crystal & symmetry & case & method & remark & result \\
\hline
rhombohedral AgAu6Sn8(10-11) slab & R-3 & 13.1 Å film & N12 & doubtful: it includes the strain energy of another functional's geometry & surface energy 0.4 J/m2 \\
Ga2NAs & Pm & neutral As-on-N antisite (site 2 of 3), 24-atom cell, from the pure elements & LDA & doubtful: it includes the strain energy of another functional's geometry & formation energy 0.0 eV \\
rhombohedral SSc2Te & R3m & - & r2SCAN+rVV10 & - & density of states within about 0.2 eV of the Fermi energy 0.225 states/eV per atom; average Fermi velocity 2.834 10⁵ m/s \\
tetragonal Cu8Pd(100) slab & I4/mmm & 3.8 Å film & HSE06 & - & density of states within about 0.2 eV of the Fermi energy 0.260 states/eV per atom \\